First-principles data

When Zn3(PO4)2 [P-1] is calculated with HSE06, the calculated band gap is 5.3 eV.
When Zn2CdBaF8 [P-1, no. 2] is calculated with r2SCAN, the calculated band gap is 4.5 eV.
When Cs2RuP4O13 [P-1] is calculated with r2SCAN, the calculated band gap is 0.9 eV.
We ran r2SCAN+U on Ba2FeV2O8(OH) [P21/m] and found that its calculated band gap is 2.9 eV.